{"compound": "MnNi5", "space_group": "Cmmm", "system": "(010) surface, 10.5 Å film", "method": "r2SCAN", "remark": "doubtful", "workfunction [eV]": 4.67}
{"compound": "rhombohedral Hf3C2 (11-20) surface", "space_group": "R-3m, rhombohedral", "system": "4.9 Å thick", "method": "HSE06", "workfunction [eV]": 3.29}
{"compound": "orthorhombic TiIn (001) surface", "space_group": "Pmma, orthorhombic", "system": "10.2 Å thick", "method": "LDA", "workfunction [eV]": 4.65}
{"compound": "hexagonal zirconium(IV) telluride", "space_group": "P6_3mc, hexagonal", "system": "freestanding sheet, 3L", "method": "rev-vdW-DF2", "remark": "doubtful: the result may have an error that comes from the set-up or the analysis", "workfunction [eV]": 5.08}
{"compound": "YCuPb", "system": "(10-10)-oriented film, thickness ≈ 8 Å, Ag substituted for the outermost Cu", "method": "r2SCAN", "workfunction [eV]": 4.49}
{"compound": "BaMg2Ga6", "space_group": "Immm", "system": "(100) surface, 6.5 Å film", "method": "r²SCAN+SOC", "workfunction [eV]": 3.72}
{"compound": "L10 AuCu (101) surface", "space_group": "P4/mmm, tetragonal", "system": "15.5 Å thick", "method": "PBEsol", "workfunction [eV]": 5.11}
{"compound": "Ca3Sn", "space_group": "P63/m", "system": "(10-11) surface, 12.4 Å film", "method": "r2SCAN", "workfunction [eV]": 3.21}
{"compound": "ScAlGe", "space_group": "P4/nmm", "system": "(100) surface, 11.6 Å film", "method": "BEEF-vdW", "workfunction [eV]": 4.00}
{"compound": "orthorhombic HfGa2 (100) surface", "space_group": "Cmmm, orthorhombic", "system": "7.9 Å thick", "method": "PBEsol", "workfunction [eV]": 4.28}
{"compound": "orthorhombic V3Ru5 (100) surface", "space_group": "Pbam, orthorhombic", "system": "13.0 Å thick", "method": "r2SCAN", "workfunction [eV]": 4.16}
{"compound": "orthorhombic Mg2LaPt (010) surface", "space_group": "Cmcm, orthorhombic", "system": "10.3 Å thick", "method": "rev-vdW-DF2", "workfunction [eV]": 2.77}
{"compound": "HfNiSi3", "space_group": "Cmmm", "system": "(100) surface, 5.8 Å film", "method": "r2SCAN", "workfunction [eV]": 4.73}
{"compound": "Sr2Zn6Ga3", "system": "(10-10)-oriented film, film thickness ~13 Å, plane indexed on the ordered lattice, In replacing the outermost Ga atoms", "method": "LDA", "workfunction [eV]": 3.27}
{"compound": "tetragonal Hf2CN (110) surface", "space_group": "P4/nmm, tetragonal", "system": "4.6 Å thick", "method": "mBEEF", "workfunction [eV]": 2.63}
{"compound": "monoclinic Sr2Pt2InSn3 (010) surface", "space_group": "Cm, monoclinic", "system": "11.1 Å thick", "method": "PBEsol", "workfunction [eV]": 3.80}
{"compound": "tetragonal ScRuPtSn (100) surface", "space_group": "I-4m2, tetragonal", "system": "4.3 Å thick", "method": "r2SCAN", "workfunction [eV]": 3.67}
{"compound": "tetragonal CrRh2 (001) surface", "space_group": "I4/mmm, tetragonal", "system": "11.0 Å thick", "method": "r2SCAN", "workfunction [eV]": 4.56}
{"compound": "ordered Mg0.8Zn0.2Ag", "system": "(110)-oriented film, thickness ≈ 9 Å, Cd substituted for the outermost Mg", "method": "HSE12s", "workfunction [eV]": 4.41}
{"compound": "tetragonal CaRhSi (100) surface", "space_group": "P4/nmm, tetragonal", "system": "8.2 Å thick", "method": "mBEEF", "workfunction [eV]": 3.50}
{"compound": "tetragonal Ag2Cu3 (100) surface", "space_group": "P4/mmm, tetragonal", "system": "6.9 Å thick", "method": "HISS", "workfunction [eV]": 4.08}
{"compound": "Zr4Sb2AsP", "space_group": "P-3m1", "system": "(11-20) surface, 7.7 Å film", "method": "SOGGA", "workfunction [eV]": 3.97}
{"compound": "cubic Sc6Sn2O (111) surface", "space_group": "Fm-3m, cubic", "system": "15.3 Å thick", "method": "HSE06", "workfunction [eV]": 3.87}
{"compound": "Pd2Se3", "space_group": "R-3c", "system": "(0001) surface, 10.9 Å film", "method": "r²SCAN+rVV10", "workfunction [eV]": 5.37}